DFT results

Calculations on solid Ga(CH2tBu)2(acac) (CH2tBu has SMILES CC(C)(C)[CH2-]) (molecular crystal, space group P-1, 2 formula units per primitive cell, hypothetical packing copied from the In analogue) with rev-vdW-DF2 (remark: this method missed its lab check on differences between like compounds; this functional's sublimation energies depend on the pseudopotentials) yield a static sublimation energy (no vibrations) of 108.9 kJ/mol, a sublimation enthalpy at 298 K (estimated as the static energy minus 2RT) of 103.9 kJ/mol, an energy to separate the crystal into unrelaxed molecules of 112.0 kJ/mol and an energy change of a free molecule on relaxing from its shape in the crystal of -3.1 kJ/mol.
Calculations on a Zn atom (bonded to 4 O; 3.39 Å from the defect) at interstitial H (charge +1; as a hydroxyl; nearest metals Ga at 2.4 Å, Zn at 2.6 Å, Ga at 2.6 Å, Ga at 3.1 Å and Zn at 3.1 Å) in amorphous form of InGaZnO4 with r2SCAN (remark: not checked against measurements; a learned potential made the glass; without the cell's charged background, about 0.2 eV higher per unit of positive charge; with the core hole its sign may differ) yield an initial-state Zn 1s binding-energy shift (relative to its element's mean in the defect-free film) of 0.17 eV and an initial-state Zn 1s binding-energy shift (relative to the same atom without the defect) of -0.02 eV.
Calculations on reacted RuO4 (turned into CH3O4Ru (with CH3 from the slab, on Si)) on amorphous SiO2 with 4.1 Si-CH3 per nm² (coverage 0.69 per nm²) with r2SCAN on r2SCAN+rVV10 geometries (remark: one small patch, and a learned potential made the glass; other products may be lower) yield a shift of the vacuum level by the adsorbate (relative to the adsorbate-free surface) of 0.05 eV.
With transition-state theory on r2SCAN+rVV10, we obtain for the reaction O-H* + MoOF4 → O-MoOF3* + HF on OH-terminated amorphous HfO2 (6.7 OH nm⁻²) (1.19 nm² cell, gas at 10 Pa) (remark: not checked against measurements; one patch of a glass that a learned potential made) a Arrhenius activation energy of desorption of the gaseous product (250 °C) of 0.76 eV, a log10 of the prefactor of desorption of the gaseous product in s⁻¹ (250 °C) of 16.9 and a log10 of the rate constant of desorption of the gaseous product in s⁻¹ (250 °C) of 9.6.